| crystal | symmetry | case | functional | remark | result |
|---|---|---|---|---|---|
| Zn3Mo2O9 | P21/m | Te substituting for Mo (site 2 of 2), 1 in 4 | DFT (r2SCAN) | - | lattice constant a 7.762 Å; lattice constant b 7.106 Å; lattice constant c 8.343 Å; mean distance from the doped site to its 4 nearest neighbours 1.821 Å; change in volume per atom -0.579 % |
| (001)-oriented InGaTe<sub>3</sub> surface | P2<sub>1</sub>/c | 5.5 Å film | hybrid DFT (HSE06) | - | calculated smallest direct gap 2.342 eV |
| Ga<sub>2</sub>PSb | P1 | neutral Ga-site vacancy (site 3 of 4), 32-atom cell | hybrid DFT (HSE06) | - | calculated widest gap near the Fermi level 0.418 eV; calculated gap between filled and empty levels 0.000 eV |
| Be<sub>3</sub>HgTe<sub>2</sub>S<sub>2</sub> | Cmm2 | - | DFT (r2SCAN) | - | bulk modulus 65 GPa |
| (10-10)-oriented PtNi<sub>3</sub> surface | R-3m | 6.8 Å film | BEEF-vdW | - | magnetic moment 0.62 μB/atom |
| CdSn4Te5 | I4/mmm | neutral Te vacancy (next to 1 Cd and 5 Sn), 50-atom cell, from the pure elements | MACE-MPA-0 (machine-learned potential) | - | formation energy 1.36 eV |
| MgSiO3 post-perovskite | Cmcm | Pb substituting for Si, 25% Pb | DD-RSH-CAM | - | calculated gap between filled and empty levels 4.434 eV |
| (110)-oriented Nb<sub>5</sub>Mo<sub>4</sub>Co surface | P4/mmm | 4.5 Å film | DFT-PBEsol | - | surface energy 2.69 J/m2 |
| PtNi<sub>2</sub>B | Cmcm | neutral Ni-site vacancy, 24-atom cell, from the pure elements | DFT-PBEsol | - | formation energy 1.22 eV |
| Cu2Al3 | P-3m1 | Fe substituting for Cu, 1 in 12 | hybrid DFT (HSE06) | doubtful: it includes the strain energy of another functional's geometry | substitution energy -0.15 eV |
| BaCa2Br6 | P-31m | (11-20) surface, 11.0 Å film | hybrid DFT (HSE06) | - | ionization potential 7.78 eV |
| Fr<sub>2</sub>RbSb | P6<sub>3</sub>/mmc | - | r²SCAN+D3(BJ) | - | volume 54.1 Å³/atom |
| Ba2OsInO6 | Fm-3m | K substituting for Ba, 1 in 6 | DFT-PBEsol | not the ground state | net spin moment of the cell 8 μB; largest spin moment on one atom 1.347 μB |
| Ni4CuAl3 | P4/mmm | neutral Cu vacancy, 32-atom cell | HISS | - | density of states within about 0.4 eV of the Fermi level 0.290 states/eV per atom |
| IrPd<sub>3</sub>Ge<sub>2</sub>Si<sub>2</sub> | Pm | - | DFT (r2SCAN) | - | lattice constant a 5.609 Å; lattice constant b 3.518 Å; lattice constant c 6.200 Å |
| (11-20)-oriented Zr<sub>2</sub>AgZn<sub>6</sub> surface | P6/mmm | 7.6 Å film | DFT (r2SCAN) | - | mean distance to the nearest neighbour 2.631 Å; distance between the film's outermost nuclei 6.332 Å; shortest distance between two atoms 2.462 Å |
| (001)-oriented RbNaMgO<sub>2</sub> surface | C2/c | 9.3 Å film | DFT-PBEsol | - | ionization potential 3.52 eV |
| Sr<sub>4</sub>TaTi<sub>3</sub>O<sub>12</sub> | Im-3m | neutral O-site vacancy (next to 2 Ti), 40-atom cell | DFT-PBEsol | - | density of states within about 0.4 eV of the Fermi level 0.259 states/eV per atom |
| Ta3W4Mo | P4/mmm | Nb substituting for Ta (site 2 of 2), 1 in 12 | DFT (r2SCAN) | - | lattice constant a 3.206 Å; lattice constant c 12.85 Å; mean distance from the doped site to its 8 nearest neighbours 2.788 Å; change in volume per atom 0.019 % |
| Y<sub>2</sub>Sc<sub>4</sub>InN<sub>7</sub> | C2/m | neutral Sc-site vacancy (site 1 of 2), 42-atom cell, from the pure elements | DFT-PBEsol | doubtful | formation energy 9.51 eV |
| (110)-oriented TaCo surface | Cmcm | 8.5 Å film | vdW-DF2 | - | work function 4.47 eV |
| silver aluminate | P6<sub>3</sub>/mmc | - | DFT (r2SCAN) | - | calculated smallest direct gap 2.998 eV |
| BaCuSbSe<sub>3</sub> | P-1 | - | DFT (r2SCAN) | - | lattice constant a 4.168 Å; lattice constant b 8.908 Å; lattice constant c 9.179 Å |
| Ni3Sn-type Ti<sub>3</sub>In | - | substitutional Mn on the Ti site, 1 in 18 | DFT (r2SCAN) | doubtful: the cells may be in different spin or electronic states, so their differences needn't come from the stated change | substitution energy -0.09 eV |
| Pt<sub>2</sub>In<sub>3</sub> | P-3m1 | substitutional Sn on the In site (11-fold site), 1 in 18 | DFT (r2SCAN) | - | density of states within about 0.4 eV of the Fermi level 0.241 states/eV per atom |
| Fe2Co2PtNi | P-3m1 | (10-10) surface, 10.5 Å film | HSEsol | - | density of states within about 0.2 eV of the Fermi level 0.166 states/eV per atom; spin polarisation near the Fermi level 27.25 %; largest spin moment on one atom 3.416 μB |
| (001)-oriented ZrTaN<sub>3</sub> surface | Pnma | 12.0 Å film | r²SCAN+rVV10+SOC | - | calculated smallest direct gap 0.657 eV |
| MgIn<sub>2</sub>VO<sub>6</sub> | R3 | - | N12 | - | density of states within about 0.4 eV of the Fermi level 0.338 states/eV per atom; spin polarisation near the Fermi level 96.67 %; largest spin moment on one atom 0.952 μB |
| (100)-oriented SrRh<sub>2</sub>Sn<sub>2</sub> surface | I4/mmm | 4.4 Å film | DFT (r2SCAN) | - | work function 4.02 eV |
| HfIrSn | F-43m | - | hybrid DFT (HSE06) | - | calculated band gap 0.00 eV |
| In3Al2PSb4 | R3m | (11-20) surface, 8.8 Å film | DFT (r2SCAN) | - | mean distance to the nearest neighbour 2.632 Å; distance between the film's outermost nuclei 7.676 Å; shortest distance between two atoms 2.310 Å |
| Sr<sub>2</sub>Pd<sub>4</sub>ZnP<sub>3</sub> | P-4m2 | substitutional Cu on the Pd site (site 1 of 3), 1 in 16 | hybrid DFT (HSE06) | - | density of states within about 0.4 eV of the Fermi level 0.344 states/eV per atom |